Calculated properties

We ran r²SCAN on Pt₃P₂S₈ (space group P-3m1) and found that its enthalpy of formation is -0.39 eV/atom. We ran r²SCAN on the (102) surface of AgZn2AlS4 (space group I-42m) and found that its IP is 6.07 eV. When the SnDy₄Te₃ (100) surface (space group I4/mmm) is calculated with r²SCAN, the r2SCAN-calculated energy of nondissociative adsorption of NH₃ is -1.05 eV. We ran r²SCAN+U on CrVO4-type TiPO₄ and found that its computed VBM–CBM gap is 2.18 eV. When the PbZr₃C (010) surface (space group Pnma) is calculated with r²SCAN, the γ_surf is 1.48 J/m². When Al₂GaPd₅ (space group I4/mmm) is calculated with r²SCAN, the volume is 14.4 Å³ per atom. We ran r²SCAN+rVV10 on SnCu₈ (space group I4/mmm) and found that its volume is 12.4 Å³ per atom. We ran r²SCAN on Pd₂Ba₉Na₃ (space group P-3m1) and found that its shear elastic modulus is 6 GPa and its Young's modulus is 15 GPa. We ran r²SCAN on Tc₃KAs₂ (space group C2/m) and found that its magnetization M is 0.00 μB per atom. We ran r²SCAN on the PbMgCa (013) surface (space group Pnma) and found that its vacuum work function is 3.52 eV. When the Hf₂LaN₃ (10-12) surface (space group P-3m1) is calculated with r²SCAN, the vacuum work function is 1.87 eV. When Ti₄Zr₄Pb₇RaO₂₄ (space group Fmm2) is calculated with r²SCANh, the computed electronic band gap Eg with SOC included is 3.28 eV, the density ρ is 8.00 g/cm³ and the energy above the convex hull of competing phases is 36 meV per atom.